Simulation summary

CoTiNiAl (Pmmm), on the lattice of CoPtNiAl / DFT (PBE) / magnetization M: 0.0 μ_B/atom